Rb<sub>2</sub>NiBr<sub>4</sub>Cl<sub>2</sub> [I4/mmm, No. 139] was studied in GGA-PBEsol, where its bulk modulus B equals 14 GPa.
Within MACE-MPA-0 (machine-learned potential), Zr<sub>3</sub>GaN [Cmcm, No. 63] is found to have a bulk modulus B of 147 GPa.
Within PET-OMAD-S (machine-learned potential), Ba<sub>3</sub>Zn<sub>2</sub>SnPb<sub>3</sub> [Cm, No. 8] is found to have a bulk modulus B of 27 GPa.
Within GGA-PBEsol, WRh2Co [Ama2] is found to have a bulk modulus B of 303 GPa.
Within GGA-PBEsol, BaIrRhP<sub>2</sub> [I-4m2, No. 119] is found to have a bulk modulus B of 105 GPa.
Y<sub>2</sub>Pt<sub>2</sub>Bi [P4/mbm, No. 127] was studied in GGA-PBEsol, where its bulk modulus B equals 103 GPa.
Ca<sub>2</sub>Pt<sub>3</sub>Cu [R-3m, No. 166] was studied in r2SCAN meta-GGA, where its bulk modulus B equals 129 GPa.
Within PET-OMAD-S (machine-learned potential), Mg2Pt4Pd2B [I4/mmm] is found to have a bulk modulus B of 170 GPa.